DFT results

At the PBEsol on HSE06 geometries level, a magnesium–carbon defect pair (Mg_B–C_N) in BN (#216) (charge -1, spin 1/2, about C3v symmetry, nucleus: B with 4 N at 1.56 to 1.57 Å, 2.71 Å from the atom with the most spin, mean of 3 alike) shows a ¹¹B Fermi contact term A_iso of -0.04 MHz, an axial part b of the boron-11 hyperfine tensor (where A∥ = a + 2b) of 1.02 MHz, a ¹¹B nuclear quadrupole coupling eQV_zz/h of 0.06 MHz and a net unpaired spin inside the atomic Voronoi polyhedron of 0.000 electrons.
At the HSE06 level, a beryllium–boron defect pair (Be_Si–B_Si) in 4H-SiC (4H polytype, charge 0, spin 1/2, on the hexagonal site of Si and the hexagonal site of Si, about C1 symmetry, nucleus: B with 4 C at 1.60 to 1.91 Å, part of the defect, 3.54 Å from the atom with the most spin) (remark: the cell is far too small for this state; in a test radical the isotropic part was over 25% off the all-electron value) shows a ¹¹B Fermi contact term A_iso of -3.10 MHz and an axial part b of the boron-11 hyperfine tensor (where A∥ = a + 2b) of 0.49 MHz.
According to PBEsol on HSE06 geometries, a magnesium–boron defect pair (Mg_Al–B_Al) in AlN (charge +1, spin 1, about Cs symmetry, nucleus: B with 3 N at 1.48 to 1.53 Å, part of the defect, 2.76 Å from the atom with the most spin) has a ¹¹B Fermi contact term A_iso of 0.64 MHz, an axial part b of the boron-11 hyperfine tensor (where A∥ = a + 2b) of 0.26 MHz, a ¹¹B nuclear quadrupole coupling eQV_zz/h of 3.35 MHz and a net unpaired spin inside the atomic Voronoi polyhedron of 0.003 electrons.
At the HSE06 level, B on Ga's site next to Li on Ga's site in wurtzite GaN (P63mc) (charge -1, spin 1/2, about C1 symmetry, nucleus: B with 4 N at 1.61 to 1.66 Å, part of the defect, 1.61 Å from the atom with the most spin) (remark: in a test radical the isotropic part was over 25% off the all-electron value) shows a ¹¹B Fermi contact term A_iso of -22.2 MHz and an axial part b of the boron-11 hyperfine tensor (where A∥ = a + 2b) of 2.67 MHz.
At the DD-PBE0 on HSE06 geometries level, a nickel–boron defect pair (Ni_i–B_Si) in Si (charge 0, spin 1/2, about Cs symmetry, nucleus: B with 4 Si at 2.07 to 2.17 Å and 1 Ni at 2.10 Å, part of the defect, 2.1 Å from the atom with the most spin) (remark: another electronic state than HSE06's) shows a ¹¹B Fermi contact term A_iso of -5.10 MHz, an axial part b of the boron-11 hyperfine tensor (where A∥ = a + 2b) of -0.80 MHz and a net unpaired spin inside the atomic Voronoi polyhedron of 0.012 electrons.
At the DD-PBE0 on HSE06 geometries level, a fluorine–boron defect pair (F_O–B_Si) in HfSiO4 (#141) (charge +1, spin 1/2, about Cs symmetry, nucleus: B with 3 O at 1.35 to 1.43 Å, part of the defect, 1.43 Å from the atom with the most spin) shows a ¹¹B Fermi contact term A_iso of -28.7 MHz, an axial part b of the boron-11 hyperfine tensor (where A∥ = a + 2b) of 4.51 MHz, a ¹¹B nuclear quadrupole coupling eQV_zz/h of 3.27 MHz and a net unpaired spin inside the atomic Voronoi polyhedron of -0.018 electrons.
At the DD-PBE0 on HSE06 geometries level, a vacancy–boron defect pair (V_O–B_Mg) in MgO (charge +2, spin 1/2, about Cs symmetry, nucleus: B with 3 O at 1.40 Å and 3 Mg at 2.44 to 2.45 Å, part of the defect, 4.87 Å from the atom with the most spin) shows a ¹¹B Fermi contact term A_iso of -1.67 MHz, an axial part b of the boron-11 hyperfine tensor (where A∥ = a + 2b) of 0.70 MHz, a ¹¹B nuclear quadrupole coupling eQV_zz/h of 3.59 MHz and a net unpaired spin inside the atomic Voronoi polyhedron of 0.020 electrons.